Computed values

With r²SCAN, we obtain for Sn5GeSi6N16 [P1] a mass density of 4.833 g/cm^3, a mean nearest-neighbor separation of 1.792 Å, a cell length a of 5.969 Å, a cell length b of 8.365 Å, a c-axis length of 8.385 Å and an average bond length from Ge to its 4 closest atoms of 1.826 Å.

With PET-OMat-S (machine-learned potential), we obtain for Al$_{3}$InP$_{3}$As [Pm] a bulk modulus K of 72 GPa.

With GGA-PBEsol, we obtain for Cu2ZrS3 [C2/m] (remark: without LO-TO splitting) an ω$_{max}$(Γ) of 357 1/cm.

Calculations on intermetallic SrZn$_{3}$ [C2/m] with r²SCAN yield a cell length a of 9.805 Å, a cell length b of 5.652 Å, a c-axis length of 9.350 Å, a mass density of 5.825 g/cm^3, a mean nearest-neighbor separation of 2.810 Å and a conventional-cell β of 110.5 degrees.